Simulation summary

Crystal, Space group, Method, Formation energy from the elements [eV per atom]
Ti6InPb, Pm-3, LDA, -0.18
α-cadmium diphosphide, -, rSCAN, -0.19